{"formula": "amorphous SiO2 film surface with an areal OH density of 4.1/nm²", "case": "reaction O-H* + Y(MeCp)3 → O-Y(MeCp)2* + MeCpH (Y(MeCp)3 = tris(methylcyclopentadienyl)yttrium) at a full inhibitor layer of (dimethylamino)trimethylsilane (bound by SiMe3(NMe2) + H* → SiC3H9* + C2H7N; 2.8 per nm²), less one molecule per cell,, 1.45 nm² cell", "xc": "r2SCAN+rVV10", "remark": "not checked against measurements; one patch of a glass that a learned potential made; the slab has a lower form", "saddle-point energy relative to the isolated reactants [eV]": -0.06, "activation energy from the adsorbed state [eV]": 0.87, "transition-state destabilization by the inhibitor (positive if raised), inhibited minus uninhibited surface at their respective best sites [eV]": 0.81, "ΔE, separated reactants → adsorbed products [eV]": -0.73, "E(separated products) − E(separated reactants) [eV]": -0.56}